First-principles data

Within RPBE//r2SCAN+rVV10, the removal of one surface atom as RuCl3(g) on initially bare Ru(10-10), after adsorbing 6.5 Cl per nm² (0.92 nm² cell) (remark: not checked against measurements; an upper bound; r2SCAN+rVV10's magnetism here may be an artefact) is found to have a removal energy (at the easiest site found, with any ligands taken from the surface) of 5.74 eV. Within r²SCAN, oxygen trapped by the nitrogen vacancy in Mo1 N1 (Pnma) (O next to 6 Mo and 3 N, including the vacancy's formation, O taken from O2 gas, removed N referred to the pure element) (remark: not checked against measurements; the defect's cell may have distorted, which slightly raises its energy) is found to have a solution energy (without zero-point energy) of -1.45 eV and a solution energy (with zero-point energy) of -1.43 eV.